DFT results

We ran SevenNet-l3i5 (machine-learned potential) on Cl6CsCuPdRb (space group I-4m2, tetragonal) (remark: doubtful: the cell and its end members may not have kept one structure) and found that its ΔE_mix vs. I4/mmm Cs2PdCuCl6 and I4/mmm Rb2PdCuCl6 is -5.668 meV/atom.